Simulation summary

Q: What does DFT (PBEsol) give for the Hg_Ga defect in Sr₅Au₂Ga (Fmmm) (substitution level 1/4)?
A: The electronic density of states near the Fermi level (within about 0.4 eV) is 0.779 states/eV per atom.

Q: What does r2SCAN+D3(BJ)-ATM give for Al substituting for Nb in Nb2C (P-3m1) (1 in 18)?
A: The electronic density of states near the Fermi level (within about 0.4 eV) is 0.418 states/eV per atom.

Task: estimate the DFT (PBEsol) result for the Pb_Sb defect in Sr₂Pd₄P₃Sb (P4̄m2) (substitution level 1/4).
Answer: electronic density of states near the Fermi level (within about 0.4 eV) 0.495 states/eV per atom

Q: What does DFT-LDA give for the Au_Ge⁰ defect (site 1 of 3) in Ca₂AuCu₃Ge₄ (P4̄m2) (cell size N_atoms = 30)?
A: The electronic density of states near the Fermi level (within about 0.4 eV) is 0.392 states/eV per atom.

Q: What does DFT (PBEsol) give for ordered Ta₂.₅Nb₂.₅W (C2/m)?
A: The electronic density of states near the Fermi level (within about 0.4 eV) is 1.108 states/eV per atom.

Q: What does DFT (PBEsol) give for Ga substituting for Ge (site 2 of 2) in SrGe3 (I4/mmm) (1 in 24)?
A: The electronic density of states near the Fermi level (within about 0.4 eV) is 0.405 states/eV per atom.

Q: What does HSE06 hybrid DFT give for NiAs-type AlP (P6₃/mmc)?
A: The electronic density of states near the Fermi level (within about 0.4 eV) is 0.105 states/eV per atom.

Task: estimate the HSE06 hybrid DFT result for the Nb_Sc defect (next to 8 Sc and 4 Zr) in MgSc₄Zr (P4/mmm) (substitution level 1/16).
Answer: electronic density of states near the Fermi level (within about 0.4 eV) 0.932 states/eV per atom

Q: What does TASK give for the Au_Y⁰ defect in YAuIn (P31m) (cell size N_atoms = 27)?
A: The electronic density of states near the Fermi level (within about 0.4 eV) is 0.388 states/eV per atom.

Q: What does r2SCAN meta-GGA give for the K_La defect (next to 3 As, 2 Bi and 1 Te) in La₆BiAs₃Te₂ (P1̄) (substitution level 1/18)?
A: The electronic density of states near the Fermi level (within about 0.4 eV) is 0.302 states/eV per atom.

Q: What does r2SCAN+D3(BJ)-ATM give for La substituting for Y (site 3 of 3) in MgY2Zn3 (P-3m1) (1 in 12)?
A: The electronic density of states near the Fermi level (within about 0.4 eV) is 0.472 states/eV per atom.

Q: What does DFT (PBEsol) give for Mn₃FeS₆ (R3̄)?
A: The electronic density of states near the Fermi level (within about 0.4 eV) is 0.552 states/eV per atom, the spin polarisation of the electronic states near the Fermi level is -17.29 % and the highest spin moment of any atom is 2.336 μ_B.

Q: What does OFR2 give for the Br_S defect (3-fold site) in SrMo₆S₈ (R3̄) (substitution level 1/16)?
A: The electronic density of states near the Fermi level (within about 0.4 eV) is 0.467 states/eV per atom.

Task: estimate the r2SCAN meta-GGA result for EuCa₆ (R3̄).
Answer: electronic density of states near the Fermi level (within about 0.4 eV) 1.412 states/eV per atom, spin polarisation of the electronic states near the Fermi level 24.28 % and highest spin moment of any atom 7.357 μ_B

Q: What does DFT (PBEsol) give for the Pd_Ag defect in PtAgCu₂ (P4/mmm) (substitution level 1/8)?
A: The electronic density of states near the Fermi level (within about 0.4 eV) is 0.457 states/eV per atom.

Task: estimate the BEEF-vdW result for Ti₂VSi₆ (C222).
Answer: electronic density of states near the Fermi level (within about 0.4 eV) 0.378 states/eV per atom

Task: estimate the r2SCAN+rVV10 result for the Oᵢ⁰ defect in TaCrP (P31m) (cell size N_atoms = 27).
Answer: electronic density of states near the Fermi level (within about 0.4 eV) 0.461 states/eV per atom, spin polarisation of the electronic states near the Fermi level 4.23 %, total magnetization of the cell 1.403 μ_B and highest spin moment of any atom 1.046 μ_B

Q: What does DFT (PBEsol) give for Ir substituting for Ge in A15 Nb3Ge (Pm-3n) (12.5% Ir)?
A: The electronic density of states near the Fermi level (within about 0.4 eV) is 0.956 states/eV per atom.

Task: estimate the DFT (PBEsol) result for Pd substituting for Al (next to 8 Al and 4 Rh) in Rh2Al5 (P63/mmc) (1 in 20).
Answer: electronic density of states near the Fermi level (within about 0.4 eV) 0.314 states/eV per atom

Task: estimate the r2SCAN meta-GGA result for a neutral W-on-Mo antisite (next to 8 Mo) in WMo3 (P4/mmm) (32-atom cell).
Answer: electronic density of states near the Fermi level (within about 0.4 eV) 0.558 states/eV per atom

Task: estimate the HSE06 hybrid DFT result for Ca₃Ag₂Zn (Cmmm).
Answer: electronic density of states near the Fermi level (within about 0.4 eV) 0.621 states/eV per atom

Task: estimate the TASK result for Ni4CuIn (F-43m) (remark: not the ground state; doubtful).
Answer: electronic density of states near the Fermi level (within about 0.4 eV) 0.886 states/eV per atom

Q: What does HSE06 hybrid DFT give for the Agᵢ⁰ defect in BaAg₁₂ (C2/m) (cell size N_atoms = 26)?
A: The electronic density of states near the Fermi level (within about 0.4 eV) is 0.243 states/eV per atom.

Q: What does rVV10 give for LaRh₆Ge₃As (P6̄m2)?
A: The electronic density of states near the Fermi level (within about 0.4 eV) is 0.407 states/eV per atom.